Computed values

Compound, Case, Method, Remark, Initial-state ΔBE(O 1s) vs. the O mean in the defect-free film [eV]
amorphous InGaZnO4 with a low mass density of 4.75 g cm⁻³, "O atom (neighbours Ga at 1.81 Å (which has 4 O), In at 2.09 Å (5 O), Zn at 2.18 Å (5 O), In at 2.41 Å (5 O)), defect-free, quenched sample 8", r2SCAN, not checked against measurements; a learned potential made the glass, -0.12